Calculated properties

a-B0.7Hf0.3ON0.43/GaN interface by r2SCAN meta-GGA (remark: a learned potential made the glass) → gate insulator density ρ_ins 4.388 g/cm3, electronic contribution to the insulator's dielectric constant 3.113
amorphous Hf0.8Mg0.2O1.1N0.47 on 4H-SiC by r2SCAN meta-GGA (remark: a learned potential made the glass) → gate insulator density ρ_ins 8.526 g/cm3, electronic contribution to the insulator's dielectric constant 4.753
a-Hf0.9Dy0.1O1.95/InP interface by r2SCAN meta-GGA (remark: a learned potential made the glass; this method failed its lab check) → gate insulator density ρ_ins 8.918 g/cm3, electronic contribution to the insulator's dielectric constant 4.098
a-Ga0.8Ta0.2O1.7/ML WS2 interface by r2SCAN meta-GGA (remark: a learned potential made the glass; this method failed its lab check) → gate insulator density ρ_ins 5.512 g/cm3, electronic contribution to the insulator's dielectric constant 3.398
a-La0.8B0.2O1.5/4H-SiC interface by r2SCAN meta-GGA (remark: a learned potential made the glass) → gate insulator density ρ_ins 5.760 g/cm3, electronic contribution to the insulator's dielectric constant 3.979
a-TiZrO4/InAlAs2 interface by r2SCAN meta-GGA (remark: a learned potential made the glass; this method failed its lab check) → gate insulator density ρ_ins 4.289 g/cm3, electronic contribution to the insulator's dielectric constant 4.565
amorphous Y0.8B0.2O1.09N0.27 on GaN by r2SCAN meta-GGA (remark: a learned potential made the glass) → gate insulator density ρ_ins 4.515 g/cm3, electronic contribution to the insulator's dielectric constant 3.847
a-Be0.8Ta0.2O1.3/GaN interface by r2SCAN meta-GGA (remark: a learned potential made the glass) → gate insulator density ρ_ins 4.441 g/cm3, electronic contribution to the insulator's dielectric constant 3.129